## Ta<sub>4</sub>NiBeH<sub>2</sub> [I422]
r²SCAN results
density: 13.77 g/cm³
cohesive energy: 5.86 eV/atom
states at Fermi level: 0.489 per eV per atom

## Sc<sub>2</sub>ReTc<sub>3</sub> [P6<sub>3</sub>/mmc]
r²SCAN results
density: 9.36 g/cm³
energy above competing phases: 6 meV/atom
cohesive energy: 6.06 eV/atom
states at Fermi level: 0.94 per eV per atom

## NaNbTeS [P6<sub>3</sub>mc]
r²SCAN results
density: 5.31 g/cm³
energy above competing phases: 65 meV/atom
cohesive energy: 4.22 eV/atom

## ThCl4 [I41/a]
r2SCAN+D4 results
density: 4.64 g/cm³
experimental value: density = 4.64 g/cm³ (tetragonal)

## Tl2Ag2ThTe4 [C2/m]
r2SCAN+rVV10 results
density: 8.01 g/cm³
energy above competing phases: 13 meV/atom
cohesive energy: 3.72 eV/atom

## cesium hexachloromolybdate(IV) (Cs<sub>2</sub>MoCl<sub>6</sub>) [I4/mmm]
r2SCAN+rVV10 results
density: 3.61 g/cm³
energy above competing phases: -69 meV/atom
cohesive energy: 3.55 eV/atom

## LiSrBi [P63/mmc]
r2SCAN+rVV10 results
density: 5.76 g/cm³
energy above competing phases: 12 meV/atom
cohesive energy: 3.04 eV/atom

## rubidium metasilicate (Rb<sub>2</sub>SiO<sub>3</sub>) [Cmcm]
r2SCAN+rVV10 results
density: 3.80 g/cm³
energy above competing phases: 26 meV/atom
cohesive energy: 5.02 eV/atom

## LaAs<sub>2</sub>O<sub>4</sub>I [Amm2]
r2SCAN+rVV10 results
density: 5.25 g/cm³
energy above competing phases: 65 meV/atom
cohesive energy: 4.86 eV/atom

## delafossite AgScO<sub>2</sub>
r2SCAN+rVV10 results
density: 5.63 g/cm³
energy above competing phases: -24 meV/atom
cohesive energy: 5.80 eV/atom

## Na<sub>2</sub>SrPb<sub>2</sub>Te<sub>4</sub> [R-3m]
r²SCAN results
density: 5.65 g/cm³
energy above competing phases: 39 meV/atom
cohesive energy: 3.09 eV/atom

## ScMo<sub>2</sub>B<sub>6</sub> [R-3m]
r²SCAN results
density: 5.97 g/cm³
cohesive energy: 6.46 eV/atom
states at Fermi level: 0.204 per eV per atom

## YIr3 [R-3m]
r²SCAN results
density: 15.75 g/cm³
energy above competing phases: 12 meV/atom
cohesive energy: 7.02 eV/atom
states at Fermi level: 0.91 per eV per atom

## TlGe<sub>3</sub>TeI<sub>5</sub> [P3m1]
r²SCAN results
density: 5.36 g/cm³
energy above competing phases: 77 meV/atom
cohesive energy: 2.49 eV/atom

## Mg<sub>2</sub>SiTe<sub>4</sub> [Pnma]
r²SCAN results
density: 4.60 g/cm³
energy above competing phases: 20 meV/atom
cohesive energy: 3.08 eV/atom

## Mo<sub>2</sub>P<sub>3</sub> [P-6m2]
r²SCAN results
density: 6.07 g/cm³
energy above competing phases: 10 meV/atom
cohesive energy: 4.89 eV/atom
states at Fermi level: 0.18 per eV per atom

## ferroelectric potassium dihydrogen phosphate
r²SCAN results
density: 2.34 g/cm³
energy above competing phases: -23 meV/atom
cohesive energy: 4.48 eV/atom
experimental value: KH2PO4 (I-42d): density = 2.34 g/cm³ (single crystal, at 273 or 293 K)

## Hf2CoP [Pmmn]
r²SCAN results
density: 11.70 g/cm³
energy above competing phases: 8 meV/atom
cohesive energy: 6.15 eV/atom
states at Fermi level: 0.46 per eV per atom

## HgSbO<sub>3</sub> [P-31m]
r²SCAN results
density: 6.71 g/cm³
energy above competing phases: -17 meV/atom
cohesive energy: 3.49 eV/atom

## Li<sub>2</sub>In<sub>3</sub> [P4/mbm]
r²SCAN results
density: 5.60 g/cm³
energy above competing phases: 136 meV/atom
cohesive energy: 2.26 eV/atom
states at Fermi level: 0.33 per eV per atom

## thallium fluoride (TlF) [P4/nmm]
vdW-DF-cx results
density: 8.86 g/cm³
energy above competing phases: -196 meV/atom
experimental value: TlF (α): density = 8.36 g/cm³

## Cs<sub>2</sub>K<sub>2</sub>HgS<sub>2</sub> [P3m1]
r2SCAN+rVV10 results
density: 3.57 g/cm³
energy above competing phases: 125 meV/atom
cohesive energy: 2.47 eV/atom

## Ca<sub>2</sub>RuH<sub>6</sub> [Fm-3m]
r2SCAN+rVV10 results
density: 3.40 g/cm³
energy above competing phases: -257 meV/atom
cohesive energy: 3.52 eV/atom
experimental value: density = 3.32 g/cm³ (fluorite-type metal lattice)

## SrGaSn [P6<sub>3</sub>/mmc]
r2SCAN+rVV10 results
density: 5.47 g/cm³
energy above competing phases: -20 meV/atom
cohesive energy: 3.47 eV/atom
states at Fermi level: 0.17 per eV per atom

## thortveitite-type Cd2As2O7 [C2/m]
r²SCAN results
density: 5.34 g/cm³
energy above competing phases: 7 meV/atom
cohesive energy: 3.94 eV/atom

## MgCO3 [R32]
r²SCAN results
density: 2.89 g/cm³
energy above competing phases: 83 meV/atom
cohesive energy: 5.70 eV/atom
experimental value: MgCO3 (R-3c): cohesive energy = 2707.7 kJ/mol, or 5.6127 eV per atom (enthalpy of atomisation at 298 K); MgCO3 (magnesite, R-3c): density = 3.05 g/cm³ (approximate, natural mineral)

## CaPtRh<sub>2</sub>O<sub>6</sub> [C2/m]
r²SCAN results
density: 6.86 g/cm³
energy above competing phases: 52 meV/atom
cohesive energy: 4.90 eV/atom

## CoBe2Al [I4/mmm]
r²SCAN results
density: 4.36 g/cm³
energy above competing phases: 221 meV/atom
cohesive energy: 4.14 eV/atom
states at Fermi level: 0.33 per eV per atom

## niobium oxide dichloride (NbOCl<sub>2</sub>) [C2]
vdW-DF-cx results
density: 3.64 g/cm³
energy above competing phases: -35 meV/atom

## PbBi<sub>2</sub>HgTe<sub>4</sub> [R-3m]
r2SCAN+rVV10 results
density: 7.93 g/cm³
energy above competing phases: 41 meV/atom
cohesive energy: 2.62 eV/atom

## La<sub>2</sub>Ni<sub>2</sub>I [P6<sub>3</sub>/mmc]
r²SCAN results
density: 6.62 g/cm³
energy above competing phases: 11 meV/atom
cohesive energy: 4.46 eV/atom
states at Fermi level: 0.83 per eV per atom

## LaRu<sub>2</sub>In<sub>2</sub>B [P4/mmm]
r²SCAN results
density: 8.59 g/cm³
energy above competing phases: 37 meV/atom
cohesive energy: 5.04 eV/atom
states at Fermi level: 0.31 per eV per atom